Computed values

r2SCAN+rVV10 gives a bilayer of GaSe-type Ga2SSe (Se-Ga-Ga-S from the bottom) on HfS2 in AbC BaaB stacking (site letters run upward, cations lowercase and anions uppercase, layers constrained to equal in-plane lattice constants) (remark: not checked against measurements) an energy relative to AbC AccA stacking of 12.85 meV per unit cell, an interlayer spacing between the facing atomic planes of 3.252 Å, an electrostatic potential step (vacuum above minus below) of -227.4 mV, an interlayer shear mode of rigid layers of 11.3 cm-1, an interlayer breathing mode of rigid layers of 27.6 cm-1 and an electron transfer from the lower layer to the upper of 0.15 ×10¹² cm⁻².

optB86b-vdW predicts that a bilayer of GaSe-type GaInSe2 (Se-Ga-In-Se from the bottom) on SnSe2 in AbC CbbC stacking (site letters run upward, cations lowercase and anions uppercase, layers constrained to equal in-plane lattice constants) (remark: not checked against measurements; sensitive to the choice of valence shells) has an energy relative to AbC AccA stacking of 84.78 meV per unit cell and an interlayer spacing between the facing atomic planes of 3.788 Å.